Computed values

## HfTaAsP (#186)
HSE06 results
calculated VBM–CBM gap: 0.0 eV

## AlPOSe$_3$ (#1)
HSE06 results
calculated VBM–CBM gap: 3.0 eV

## CdMg3S2Te2 (Pm), -1.5% biaxial strain in the (001) plane
r2SCAN results
calculated VBM–CBM gap: 1.4 eV

## Zr$_2$TiPt$_3$GeSi$_2$ (#44), +0.75% shear deformation between [010] and [001]
PBE0 results
calculated VBM–CBM gap: 2.3 eV

## Cd$_2$Zn$_2$SeTe$_3$ (#160)
r2SCAN results
calculated VBM–CBM gap: 0.6 eV

## CuZnHgBTe4 (I-4)
HSE06 results
calculated VBM–CBM gap: 1.1 eV

## K4CdAs2 (R-3m), on the lattice of K4CdP2
HSE06 results
calculated VBM–CBM gap: 1.4 eV

## CsKPtH2 (R3m), on the lattice of CsRbPtH2
HSE06 results
calculated VBM–CBM gap: 3.1 eV